Computed values

| Formula | Case | Theory | Remark | Arrhenius activation energy for reaction from the adsorbed state (400 °C) [eV] | log10(ν / s⁻¹) of the reaction out of the adsorbed state at 400 °C | Common logarithm of the forward reaction rate coefficient (per second, from the adsorbed state) at 400 °C | log10(k_−1/s⁻¹) for the reverse step at 400 °C | log10 of the reactive uptake coefficient at 400 °C |
|---|---|---|---|---|---|---|---|---|
| amorphous SiO2 with 4.1 OH per nm² | reaction [C2H3O2]* + WCl5 → Cl* + [C2H3O2]WCl4 at a full inhibitor layer of acetic acid (bound by AcOH + OH* → C2H3O2* + H2O; 3.4 per nm²), 1.45 nm² cell, gas at 10 Pa | transition-state theory on r²SCAN+rVV10 | not checked against measurements; an unconfirmed saddle; one patch of a glass that a learned potential made; the slab has a lower form; with estimated vibrations | 1.82 | 13.2 | -0.4 | 1.5 | -8.5 |